crystal, system, theory, remark, result
wurtzite Al0.75Sc0.25N with 8.33% Ca and 8.33% Zr on the cation sublattice, "0 GPa, one Al28Sc12Zr4Ca4N48 quasirandom supercell, lowest of the unconstrained ferroelectric switching paths found, 48 formula units", PBEsol, not checked against measurements, polarization reversal barrier 43.7 meV per formula unit
"Hf0.5Zr0.5O2 (polar orthorhombic, No. 29) doped with Al on 6.25% of cation sites and H on 3.12% of anion sites", "stress-free, single Hf15Zr15Al2O62H2 special quasirandom structure, collective polarization reversal through the Pbcm intermediate with oxygen crossing the cation planes", r2SCAN+rVV10, not checked against measurements, "polarization reversal barrier 159.7 meV per formula unit; energy difference between the reversed and initial states at fixed dopant positions 34.0 meV per formula unit; spontaneous polarisation along c, taken as half the switched charge 73.7 μC/cm²"
polar orthorhombic (Pca21) HfO2 with Sc on 12.5% of the cation sites and compensating vacancies on 3.12% of the O sites, "(001) film at 0% biaxial strain, one quasi-random Hf28Sc4O62 cell, lowest unconstrained path found for polarization reversal in 32 formula units", HSE06 on r2SCAN+rVV10 geometries, not checked against measurements; the path passes a structure below both polar states, polarization reversal barrier 18.8 meV per formula unit
"erbium-doped Hf0.5Zr0.5O2 in the polar Pca2_1 phase, Er on 6.25% of cation sites with compensating V_O on 1.56% of O sites", "(001) thin film, in-plane biaxial strain -2%, one Hf15Zr15Er2O63 quasirandom supercell, homogeneous ferroelectric switching along the polar/spacer layer-exchange path", PBEsol, not checked against measurements, "polarization reversal barrier 48.7 meV per formula unit; energy difference between the reversed and initial states at fixed dopant positions 21.9 meV per formula unit; spontaneous polarisation along c, taken as half the switched charge 54.7 μC/cm²"
"strontium-doped Hf0.5Zr0.5O2 in the polar Pca2_1 phase, Sr on 3.12% of cation sites with compensating V_O on 1.56% of O sites", "(001) thin film, in-plane biaxial strain -1%, one Zr16Hf15SrO63 quasirandom supercell, homogeneous ferroelectric switching along the polar/spacer layer-exchange path", LDA, not checked against measurements, "polarization reversal barrier 56.4 meV per formula unit; energy difference between the reversed and initial states at fixed dopant positions 25.1 meV per formula unit; spontaneous polarisation along c, taken as half the switched charge 54.3 μC/cm²"
Hf0.5Zr0.5O2 in the polar orthorhombic Pca2_1 phase, "(011)-oriented film at +2% biaxial strain, single Hf16Zr16O64 special quasirandom structure, lowest unconstrained polarization-switching path found for 32 formula units", LDA, not checked against measurements, polarization reversal barrier 21.9 meV per formula unit
polar orthorhombic (Pca21) Hf0.5Zr0.5O2 with La on 3.12% of the cation sites and P on 3.12% of the cation sites, "stress-free, one quasi-random Hf15Zr15LaPO64 cell, uniform polarization reversal with oxygen crossing the cation planes, through Pbcm", HSE06 on r2SCAN+rVV10 geometries, not checked against measurements, polarization reversal barrier 182.3 meV per formula unit
wurtzite AlN with 8.33% Mg and 8.33% Si on the cation sublattice, "ε = -3% (biaxial), (0001) film, Al40Mg4Si4N48 SQS supercell, collective wurtzite-to-wurtzite inversion via the layered-hexagonal geometry", r2SCAN+rVV10, not checked against measurements, "polarization reversal barrier 666.8 meV per formula unit; energy difference between the reversed and initial states at fixed dopant positions 2.1 meV per formula unit; spontaneous polarisation along c, taken as half the switched charge 150.0 μC/cm²"